Al2 Ca1 Te4 (#125), +1% (001) biaxial strain, out-of-plane dimension fixed / r2SCAN meta-GGA (remark: without LO-TO splitting) / top zone-centre optical mode: 369 1/cm
Ca2 P2 Pd1 Zn1 (#187) / DFT (PBEsol) / single-crystal elastic constant C33: 69.22 GPa / single-crystal elastic constant C44: 30.47 GPa / intraband plasma frequency ωp (isotropic average): 3.509 eV / Drude plasma frequency for light polarized in the basal plane: 3.971 eV / free-carrier plasma energy in the c direction: 2.325 eV / ρ × λ (directional average): 20.68 10⁻¹⁶ Ω m²
As1 Ta1 (#109), +1.5% axial strain along [001] at fixed cross-section / DFT (PBEsol) / calculated VBM–CBM gap: 0.0 eV
Al1 Co1 Hf1 Ru1 (#216), lattice fixed to that of HfRuIrAl / DFT-LDA / total magnetic moment per atom: 0.0 μB per atom